Calculations on HfZr₃N [Pm-3m] with r²SCAN yield an electron phonon coupling lambda of 0.52, a three lowest branches share of lambda of 32 %, a superconducting temperature of 1.5 K, a superconducting temperature anisotropic of 1.8 K, a superconducting temperature by McMillan's formula of 1.7 K and a superconducting temperature by Allen and Dynes formula of 1.7 K.
With r²SCAN, we obtain for Hf [P6₃/mmc] an electron phonon coupling lambda of 0.79, a three lowest branches share of lambda of 39 %, a superconducting temperature of 4.1 K, a superconducting temperature anisotropic of 4.2 K, a superconducting temperature by McMillan's formula of 4.3 K and a superconducting temperature by Allen and Dynes formula of 4.5 K. In the lab, Hf (hcp, P63/mmc) shows an electron–phonon coupling constant of 0.41 (by McMillan's formula, from Tc and Debye temperature with mu* = 0.17) and a superconducting temperature of 0.128 K.